Formula & Symmetry & Case & Functional & Remark & Result \\
\hline
a-HfO2/a-In2O3 stack & - & In vacancy with added 3 H (charge +6; 3.0 Å into the amorphous In2O3 from the interface; nearest its centre are H at 0.9 Å, O at 1.0 Å and O at 2.0 Å) in a stack & PBEsol on HSE06 geometries & atoms' shifts narrowly missed their lab check; one small model of the interface; includes a wider rearrangement of the stack; an unsure alignment & defect-induced initial-state O 1s binding-energy shift for one atom 3.6 Å from the defect center (3rd highest value among 3 site types at that distance) 0.54 eV; defect-induced O 1s core-level binding energy shift (initial-state approximation, single atom at 3.6 Å from the defect centre, 2nd highest in value of 3 groups there) 0.71 eV; defect-induced chemical shift of the oxygen 1s binding energy (initial state, one atom, highest value among 3 environments at 3.6 Å from the defect centre) 2.98 eV; defect-induced initial-state O 1s CLS of a single atom at 3.8 Å from the centre of the defect 1.23 eV; defect-induced initial-state In 3d CLS of a single atom at 4.5 Å from the centre of the defect 0.13 eV; defect-induced In 3d core-level binding energy shift (initial-state approximation, single atom at 5.2 Å from the defect centre, lower-valued of 2 groups there) 0.23 eV \\
zincblende GaAs & No. 216 & Si_Ga-Cu_Ga, charge -1, Cs symmetry, local vibrational mode: the highest of 3 & HSE06 at r2SCAN's lattice & - & harmonic frequency calculated in the 64-atom host supercell with one k-point 393 cm^-1 \\
aqueous-phase Si–F scission of Si(OH)3-F by the OH⁻ ion & - & 1 further explicit water, etchant at 1 mol/L, associative path & DLPNO-CCSD(T)/CBS//B3LYP-D4 plus ωB97M-V/SMD solvation & this method missed its lab check; with so few waters the separated reactants lie too high, so the etchant seems too reactive & G(reactant complex) − G(separated reactants) at 25 °C -40.8 kJ/mol; ΔG_TS1 referenced to the separate reactants (Si–O bond making and H transfer, T = 25 °C) 7.9 kJ/mol; free energy of the adduct intermediate relative to the isolated reactants at 25 °C -49.0 kJ/mol; G(TS2) − G(separated reactants) for the Si–F bond-breaking step at 25 °C -33.4 kJ/mol; ΔG(separated reactants → product complex) at 25 °C -49.3 kJ/mol \\
amorphous In-Zn-O with In:Zn = 1:1 & - & defect-free, quenched sample 7 & LAK ΔSCF on r2SCAN geometries & such values missed their lab check; a learned potential made the glass & change in the site-averaged binding-energy spacing ΔEB(O 1s − In 3d) on going from crystalline In2O3 to the sample -0.11 eV; change in the site-averaged binding-energy spacing ΔEB(O 1s − Zn 2p) on going from crystalline ZnO to the sample -0.47 eV \\
Hf interstitial in a-W64B20N16 & - & relaxed from the largest voids, mean over sites & r2SCAN meta-GGA & not checked against measurements; a learned potential made the glass & solution energy relative to bulk Hf -0.79 eV \\
monoclinic ZrO2 & - & Au_Zr defect, net spin 1 μB at charge -4 and 0 μB at charge -5 & DD-r2SCAN & it has rearranged away from the named sites; one charge is never the lowest (negative U); an unsure charge correction; from an extrapolated curve; such barriers missed their lab check, and real ones can be far lower & classical barrier for electron capture at charge state -4 (configuration-coordinate diagram) 0.00 eV \\
gas-phase Nb(2-propyl)F4 → NbF4 + 2-propyl & - & - & r2SCAN-D4//ωB97X-D3(BJ) & not checked against measurements & dissociation energy at 0 K 2.09 eV \\
PtSi & Pnma & cleavage on the (011) plane, MnP-type structure, axes b < a < c, cut between atomic planes 1.03 Å apart, with Si outermost on both sides & r2SCAN meta-GGA & in r2SCAN the structure is unstable, or nearly so, even before it's strained & energy per unit area to pull the two half-crystals rigidly apart by 0.15 Å 0.126 J/m²; energy per unit area to pull the two half-crystals rigidly apart by 0.3 Å 0.405 J/m²; energy per unit area to pull the two half-crystals rigidly apart by 0.45 Å 0.744 J/m²; energy per unit area to pull the two half-crystals rigidly apart by 0.6 Å 1.087 J/m²; energy per unit area to pull the two half-crystals rigidly apart by 0.8 Å 1.501 J/m²; energy per unit area to pull the two half-crystals rigidly apart by 1.05 Å 1.900 J/m² \\